DFT results

compound; symmetry; system; theory; result
CuBC₄N₄ (copper(I) tetracyanoborate); P4̄3m; [001] axis strained uniaxially by -3%; HSEsol; "calculated minimum direct energy gap 4.981 eV; E_strain 0.634 meV atom⁻¹; uniaxial tensile stress (negative in compression) -0.418 GPa"
rhombohedral Al4C3; R-3m; +3% uniaxial strain along [11-20]; GW (G0W0 from HSE06); calculated minimum direct energy gap 2.945 eV
Be1 Cd1 O2; I4̄2d; -; TPSSh; calculated minimum direct energy gap 2.382 eV
S1 Se3 Sn8 Te4; R3̄m; at the lattice parameters of Pb₈SSe₃Te₄; HSE06; calculated minimum direct energy gap 0.203 eV
Br4 Cs1 In1 Tl2; P2/m; -; DD-r²SCANH; calculated minimum direct energy gap 3.753 eV
Al1 As2 In5 P4; P3m1; +1.6% biaxial strain parallel to (0001); evGW0@r²SCAN; calculated minimum direct energy gap 1.189 eV
half-Heusler TiCoSb; F-43m; +2.4% biaxial strain in the (001) plane; PBE0; calculated minimum direct energy gap 3.101 eV
InSb3SeTe5; R3m; on the lattice of BiSb3SeTe5; HSE06+D3(BJ); calculated minimum direct energy gap 0.579 eV
Ge1 O3 Sn1; R3̄; -; HSE06; calculated minimum direct energy gap 3.799 eV
Cd5 S3 Te2; I4̄m2; -; WC; calculated minimum direct energy gap 0.343 eV
Sr4Sb2O; I4mm; +1.2% biaxial strain in the (001) plane; DD-RSH-CAM; calculated minimum direct energy gap 1.970 eV
H4 Lu2 Te1; R3̄m; -; LDA; calculated minimum direct energy gap 0.922 eV
Al2 As5 B1 Ga2; R3m; under biaxial strain of +1.5% in the (101̄0) plane, other dimensions fixed; r²SCAN50; "calculated minimum direct energy gap 2.955 eV; E_strain 6.512 meV atom⁻¹; mean in-plane normal stress in the tension-positive convention 3.286 GPa"
calcite-type magnesium carbonate; -; 10 GPa; HSE06; calculated minimum direct energy gap 7.568 eV
Zn2Hg4Se3S3; P1; on the lattice of Cd2Hg4Se3S3; HSE06; calculated minimum direct energy gap 0.655 eV
MgHgZn2Se4; P-4m2; -; HISS; "calculated minimum direct energy gap 2.105 eV; directionally averaged hole effective mass (harmonic mean) 0.359 m_0; Hill shear modulus 23.42 GPa; aggregate Young's modulus Y (VRH) 62.17 GPa; second-order elastic constant C11 97.82 GPa; second-order elastic constant C12 31.04 GPa"
Ba1 Ca1 F1 Sb1; P4/nmm; -; DD-PBE0; calculated minimum direct energy gap 2.220 eV
Hg3 Pb2 Te5; I4̄m2; at the lattice parameters of Cd₂Hg₃Te₅; SCAN; calculated minimum direct energy gap 0.615 eV
Be3 Se4 Zn1; P4̄3m; +1% biaxial strain parallel to (110); HSE06; calculated minimum direct energy gap 3.534 eV
As1 Ga1 In2 Sb2; P4̄m2; 6 GPa; r2SCAN; calculated minimum direct energy gap 0.357 eV
MgSeO₄ (magnesium selenate); I4̄; -; PBEsol; calculated minimum direct energy gap 4.227 eV
CsO (cesium peroxide); Cmce; [010] axis strained uniaxially by +1.5%; DD-r²SCANH+SOC; calculated minimum direct energy gap 4.809 eV
Al3 In1 S6; Cm; +1% biaxial strain parallel to (001); CAM-B3LYP; calculated minimum direct energy gap 6.287 eV
MgP₄ (magnesium tetraphosphide); P2₁/c; 10 GPa; r2SCAN; calculated minimum direct energy gap 0.497 eV